InGaZnO4 in a low-density amorphous state at 5.53 g/cm³, In atom (bonded to 6 O; to 5 O without the defect; 2.75 Å from the defect) at interstitial H (charge -1; as a hydroxyl; nearest metals Zn at 2.4 Å, Ga at 2.4 Å, Ga at 2.5 Å, Ga at 2.6 Å and In at 2.7 Å) by r2SCAN (remark: such values missed their lab check, which had only other elements; a learned potential made the glass; metals trap two of the electrons, and in HSE06 such forms are almost never as stable as charge +1; includes a lasting rearrangement of the glass) -> ¹¹⁵In NMR quadrupolar coupling parameter C_Q -212 MHz, ηQ 0.86